How well do first-principles methods describe PrSi (Pnma)?

Density
- calculated, r2SCAN: 5.66 g/cm³
- measured: 5.84 g/cm³ (FeB type, X-ray density)
- measured: 5.837 g/cm³ (X-ray)

Resistivity at 300 K
- calculated, r2SCAN: 48 μΩ cm
- measured: 102 μΩ cm (293 K)